Computed values

Q: What does r2SCAN give for rhombohedral RhOs₃Te₈ (R-3)?
A: The bulk modulus is 127 GPa.

Q: What does r2SCAN+rVV10 give for monoclinic Na₇Cu₂Ag₂TlAs₄ (Cm)?
A: The energy of formation is -0.38 eV per atom.

Q: What does r2SCAN give for tetragonal Zr₂NiSi₄SbTe (I4mm)?
A: The bulk modulus is 106 GPa.

Q: What does r2SCAN+rVV10 give for CaMgMo6S8 (P1)?
A: The density is 5.02 g/cm³, the energy above competing phases is 3 meV/atom and the cohesive energy is 5.13 eV/atom.

Q: What does r2SCAN give for the (321) surface of c-Zr3N4 (I-43d)?
A: The surface energy is 1.98 J/m².

Task: estimate the the study of adsorption in the RPA (on RPBE's orbitals and structures) result for the (001) surface of RuPt (P4/mmm).
Answer: energy of CO on one atom less that at its best other site, in the RPA 0.11 eV and energy of H on one atom less that at its best other site, in the RPA 0.25 eV

Task: estimate the r2SCAN+rVV10 result for TlIn2(BO3)3 (C2/c).
Answer: density-of-states mass of the electrons 0.51 mₑ, density-of-states mass of the holes 5.80 mₑ, electrons' least distance to the next band, among the states near their edge 0.79 eV, electron mass in the lightest direction 0.43 mₑ, electron mass in the heaviest direction 0.77 mₑ and distance from the electrons' edge to the other spin's 0.00 eV

Q: What does HSE06 give for ZnSb2O4 (P42/mbc)?
A: The calculated band gap is 3.56 eV.

Q: What does r2SCAN give for the (10-11) facet of rhombohedral Ca₂Rh₃Si (R-3m)?
A: The surface energy is 1.29 J/m².

Task: estimate the r2SCAN result for BaHfGe2O7 (P21/c).
Answer: energy of formation -2.67 eV per atom

Q: What does r2SCAN+U+rVV10 give for tetragonal PbCu₂O₄ (I4₁/a)?
A: The largest atomic moment is 0.63 μB, the magnetisation is 0.00 T and the lead of parallel spins over the best other order is -5 meV per magnetic atom.

Task: estimate the r2SCAN result for orthorhombic Ti₂GaGeC (Pnma).
Answer: energy of formation -0.68 eV per atom

Task: estimate the r2SCAN result for rhombohedral CaNbF₆ (R-3m).
Answer: density 2.71 g/cm³, energy above competing phases 28 meV/atom and cohesive energy 5.35 eV/atom

Q: What does r2SCAN+rVV10 give for tetragonal NdTeF (P4/nmm) (face: (0 0 1))?
A: The share of the equilibrium shape on {001} is 41 %.

Task: estimate the r2SCAN result for trigonal Zr₉Ga₂C₆ (P-31m).
Answer: volume 16.1 Å³ per atom

Task: estimate the HSE06 result for tetragonal CdBeSe₂ (I-42d).
Answer: volume 22.1 Å³ per atom

Task: estimate the HSE06+D3 result for orthorhombic PbThO₄ (Pca2₁).
Answer: energy of formation -2.42 eV per atom

Task: estimate the r2SCAN result for Ag2Al2TeS3 (C2).
Answer: binding energy of a hydrogen-like donor 47.5 meV, orbital radius of a hydrogen-like donor 18.0 Å and static permittivity that screens a point charge 8.4

Task: estimate the r2SCAN result for orthorhombic Zn₂AlSiPSe₄ (C222₁).
Answer: volume 22.5 Å³ per atom

Task: estimate the HSE06 result for trigonal VO₂F (P3₁21).
Answer: energy of formation -2.48 eV per atom

Task: estimate the r2SCAN result for YCu2ScS4 (P2/m).
Answer: bulk modulus 76 GPa

Task: estimate the r2SCAN result for the (0001) surface of PbAl2S3 (P-3m1).
Answer: surface energy 0.02 J/m²

Q: What does r2SCAN give for the (011) facet of orthorhombic SrTaO₃ (Pnma)?
A: The surface energy is 1.38 J/m².

Q: What does r2SCAN give for Ba2CuNbO6 (Fm-3m)?
A: The volume is 13.1 Å³ per atom.